When Sc9Al3O2 [P-3m1] is calculated with GGA-PBEsol, the formation energy per atom is -1.16 eV atom⁻¹.
We ran r²SCAN on the (11-20) surface of Sc2PAs [P63/mmc] (3.8 Å film) and found that its average nearest-neighbor distance is 2.555 Å, its film thickness measured between the outermost atomic centers is 2.326 Å and its minimum nearest-neighbour distance is 2.534 Å.
We ran DFT-LDA on Co3AgPd2Sb6 [R-3] (remark: doubtful: it includes the strain energy of another functional's geometry) and found that its excess enthalpy over a mechanical mixture of P-3m1 CoPdSb2 and P-3m1 CoAgSb2 is 4.817 meV/atom.
When a neutral vacant Y site (VY) in K2YScTe4 [P2/m] (32-atom simulation cell) is calculated with r2SCAN0, the calculated energy gap between occupied and unoccupied states is 0.000 eV and the max. atomic spin moment m_s is 0.124 μ_B.
We ran BEEF-vdW on a neutral native Sc interstitial (Sc_i) in Sc6InS4 [P21/m] (44-atom simulation cell) and found that its electronic DOS in a window of about ±0.4 eV centered on the Fermi energy is 0.638 states/eV per atom.
When a neutral As-on-Ga antisite (site 3 of 3) in Ga3Al4P2As5 [R3m] (56-atom cell, from the pure elements) is calculated with r²SCAN, the formation energy is 2.45 eV.
When the (110) surface plane of TmAuSn [F-43m] (film thickness 4.7 Å) is calculated with LDA+U (remark: doubtful: it includes the strain energy of another functional's geometry), the surface energy is 0.27 J/m2.
Experimentally, CoSe2 (Pa-3) has a formation enthalpy of -92.5 kJ/mol (298.15 K, from cell measurements at 343 to 431 K, electrochemical cell). We ran OFR2 on CoSe2 (cobalt diselenide) [C2/m] (remark: doubtful: it includes the strain energy of another functional's geometry) and found that its formation energy per atom is -0.41 eV atom⁻¹.